Computed values

Within r²SCAN, CaBiN [Pmmn] is found to have a shear modulus (Hill average) of 19.25 GPa, a Young's modulus (Hill average) of 51.51 GPa, a Poisson's ratio (Hill average) of 0.338, a longitudinal speed of sound in a polycrystal of 3.432 km/s, a transverse speed of sound in a polycrystal of 1.698 km/s and an elastic Debye temperature of 203.1 K.
Cs4Au2HCl [P2/m] was studied in GGA-PBEsol, where its shear modulus (Hill average) equals 5.25 GPa, its Young's modulus (Hill average) equals 13.57 GPa, its Poisson's ratio (Hill average) equals 0.292, its longitudinal speed of sound in a polycrystal equals 1.914 km/s, its transverse speed of sound in a polycrystal equals 1.036 km/s and its elastic Debye temperature equals 99.99 K.
Within GGA-PBEsol, Mo3TiC2Sn2 [P3m1] is found to have a shear modulus (Hill average) of 73.54 GPa, a Young's modulus (Hill average) of 194.6 GPa, an elastic constant C11 of 276.5 GPa, an elastic constant C12 of 134.4 GPa, an elastic constant C13 of 132.1 GPa and an elastic constant C33 of 297.9 GPa.
Within MACE-MPA-0 (machine-learned potential), Ti₄Al₃ [P6/mmm] is found to have a shear modulus (Hill average) of 56.39 GPa, a Young's modulus (Hill average) of 146.7 GPa, an elastic constant C11 of 214.6 GPa, an elastic constant C12 of 92.67 GPa, an elastic constant C13 of 81.47 GPa and an elastic constant C33 of 174.8 GPa.
Within GGA-PBEsol, Cd₂Si₂Bi₃Sb [C2] is found to have a shear modulus (Hill average) of 17.77 GPa, a Young's modulus (Hill average) of 46.36 GPa, a Poisson's ratio (Hill average) of 0.305, a longitudinal speed of sound in a polycrystal of 3.081 km/s, a transverse speed of sound in a polycrystal of 1.633 km/s and an elastic Debye temperature of 171.0 K.
As measured, PbCl2 (orthorhombic, Pnma) at ambient pressure has a shear modulus of 10.24 GPa (298 K, Hill average of single-crystal constants, Brillouin scattering elastic constants), a Poisson's ratio of 0.342 (298 K, Hill average of single-crystal constants, Brillouin scattering elastic constants), a longitudinal speed of sound of 2.698 km/s (298 K, isotropic Hill average from single-crystal constants, Brillouin scattering elastic constants) and a transverse speed of sound of 1.323 km/s (298 K, isotropic Hill average from single-crystal constants, Brillouin scattering elastic constants). orthorhombic PbCl₂ (under 2 GPa pressure) was studied in r²SCAN, where its shear modulus (Hill average) equals 14.17 GPa, its Young's modulus (Hill average) equals 38.17 GPa, its Poisson's ratio (Hill average) equals 0.347, its longitudinal speed of sound in a polycrystal equals 3.139 km/s and its transverse speed of sound in a polycrystal equals 1.520 km/s.
Cs3Bi3SeS5 [Cm] was studied in GGA-PBEsol, where its shear modulus (Hill average) equals 19.97 GPa, its Young's modulus (Hill average) equals 51.15 GPa, its highest zone-centre vibration of the computed cell equals 237.9 cm⁻¹, its energy of mixing from CsBiSe2 and CsBiS2 in the R3m structure equals 1.624 meV/atom, its Poisson's ratio (Hill average) equals 0.281 and its longitudinal speed of sound in a polycrystal equals 3.363 km/s.
Within PET-OMAD-S+D3(BJ) (machine-learned potential), Cd₂Zn₃STe₄ [R3m] is found to have a shear modulus (Hill average) of 10.15 GPa, a Young's modulus (Hill average) of 28.57 GPa, an elastic constant C11 of 72.93 GPa, an elastic constant C12 of 38.49 GPa, an elastic constant C13 of 37.12 GPa and an elastic constant C33 of 97.73 GPa.
Within PET-MAD-S 1.6 (machine-learned potential), Cd4SnSSe4 [R3m] is found to have a shear modulus (Hill average) of 28.50 GPa, a Young's modulus (Hill average) of 74.23 GPa, an elastic constant C11 of 99.31 GPa, an elastic constant C12 of 43.62 GPa, an elastic constant C13 of 45.23 GPa and an elastic constant C33 of 96.66 GPa.
CaAuZn₂Ge [I4mm] was studied in MACE-MPA-0 (machine-learned potential), where its shear modulus (Hill average) equals 25.17 GPa, its Young's modulus (Hill average) equals 67.10 GPa, its elastic constant C11 equals 90.57 GPa, its elastic constant C12 equals 41.38 GPa, its elastic constant C13 equals 59.28 GPa and its elastic constant C33 equals 118.1 GPa.
Cd₃Zn₂S₄Te [R3m] was studied in Stillinger-Weber (force field), where its shear modulus (Hill average) equals 38.00 GPa, its Young's modulus (Hill average) equals 97.74 GPa, its elastic constant C11 equals 138.5 GPa, its elastic constant C12 equals 52.26 GPa, its elastic constant C13 equals 44.70 GPa and its elastic constant C33 equals 126.0 GPa.
Mg2CdZn2O5 [Imm2] was studied in GGA-PBEsol, where its shear modulus (Hill average) equals 34.43 GPa, its Young's modulus (Hill average) equals 94.64 GPa, its Poisson's ratio (Hill average) equals 0.374, its longitudinal speed of sound in a polycrystal equals 5.912 km/s and its transverse speed of sound in a polycrystal equals 2.649 km/s.
Within PET-OMAD-S (machine-learned potential), CdZn₂STe₂ [C222] is found to have a shear modulus (Hill average) of 22.01 GPa, a Young's modulus (Hill average) of 58.60 GPa, a Poisson's ratio (Hill average) of 0.331, a longitudinal speed of sound in a polycrystal of 3.772 km/s, a transverse speed of sound in a polycrystal of 1.896 km/s and an elastic Debye temperature of 219.5 K.
TaIrPdNi [I4̄m2] was studied in MACE-MPA-0 (machine-learned potential), where its shear modulus (Hill average) equals 101.6 GPa, its Young's modulus (Hill average) equals 267.0 GPa, its elastic constant C11 equals 331.5 GPa, its elastic constant C12 equals 200.2 GPa, its elastic constant C13 equals 189.3 GPa and its elastic constant C33 equals 327.9 GPa.
Within GGA-PBEsol, Al₄P₂AsSb [R3m] is found to have a shear modulus (Hill average) of 38.64 GPa, a Young's modulus (Hill average) of 98.34 GPa, an elastic constant C11 of 130.4 GPa, an elastic constant C12 of 45.48 GPa and an elastic constant C13 of 38.49 GPa.
Sc2SeS [R3m] was studied in PET-OMat-S (machine-learned potential), where its shear modulus (Hill average) equals 53.65 GPa, its Young's modulus (Hill average) equals 133.9 GPa, its elastic constant C11 equals 146.6 GPa, its elastic constant C12 equals 48.01 GPa, its elastic constant C13 equals 60.25 GPa and its elastic constant C33 equals 169.7 GPa.
Rb₂AsF₅ [I4mm] was studied in LDA, where its shear modulus (Hill average) equals 9.80 GPa, its Young's modulus (Hill average) equals 25.97 GPa, its elastic constant C11 equals 37.45 GPa, its elastic constant C12 equals 16.32 GPa and its elastic constant C13 equals 19.13 GPa.
Within GGA-PBEsol, In₂AlGaTe₂Se₂ [P1] is found to have a shear modulus (Hill average) of 15.44 GPa, a Young's modulus (Hill average) of 38.14 GPa, a highest zone-centre vibration of the computed cell of 373.8 cm⁻¹, an energy of mixing from In2AlGaSe4 and In2AlGaTe4 in the Cm structure of 4.637 meV/atom, a Poisson's ratio (Hill average) of 0.235 and a longitudinal speed of sound in a polycrystal of 2.832 km/s.
FeGa [P6/mmm] was studied in MACE-MPA-0 (machine-learned potential), where its shear modulus (Hill average) equals 66.88 GPa, its Young's modulus (Hill average) equals 170.8 GPa, its elastic constant C11 equals 234.6 GPa, its elastic constant C12 equals 119.7 GPa, its elastic constant C13 equals 46.70 GPa and its elastic constant C33 equals 258.1 GPa.
Bi₄O₄TeS [Cmmm] was studied in MACE-MPA-0 (machine-learned potential), where its shear modulus (Hill average) equals 20.63 GPa, its Young's modulus (Hill average) equals 57.38 GPa, its highest zone-centre vibration of the computed cell equals 463.5 cm⁻¹, its Poisson's ratio (Hill average) equals 0.391, its longitudinal speed of sound in a polycrystal equals 3.546 km/s and its transverse speed of sound in a polycrystal equals 1.501 km/s.
Hf₄Si₃GeS₄ [I4̄2m] was studied in rVV10, where its shear modulus (Hill average) equals 86.02 GPa, its Young's modulus (Hill average) equals 210.4 GPa, its elastic constant C11 equals 262.5 GPa, its elastic constant C12 equals 41.13 GPa, its elastic constant C13 equals 79.00 GPa and its elastic constant C33 equals 216.3 GPa.
WTi2Si6 [C222] was studied in PET-OMAD-S (machine-learned potential), where its shear modulus (Hill average) equals 117.0 GPa, its Young's modulus (Hill average) equals 282.8 GPa, its Poisson's ratio (Hill average) equals 0.209, its longitudinal speed of sound in a polycrystal equals 7.224 km/s, its transverse speed of sound in a polycrystal equals 4.381 km/s and its elastic Debye temperature equals 604.3 K.
Sc5Rh [C2/m] was studied in PET-MAD-S 1.6 (machine-learned potential), where its shear modulus (Hill average) equals 33.69 GPa, its Young's modulus (Hill average) equals 85.93 GPa, its Poisson's ratio (Hill average) equals 0.275, its longitudinal speed of sound in a polycrystal equals 5.139 km/s, its transverse speed of sound in a polycrystal equals 2.862 km/s and its elastic Debye temperature equals 338.4 K.
TiCuAg [I4mm] was studied in PET-OMat-S (machine-learned potential), where its shear modulus (Hill average) equals 30.44 GPa, its Young's modulus (Hill average) equals 84.29 GPa, its elastic constant C11 equals 132.8 GPa, its elastic constant C12 equals 130.6 GPa, its elastic constant C13 equals 94.13 GPa and its elastic constant C33 equals 191.0 GPa.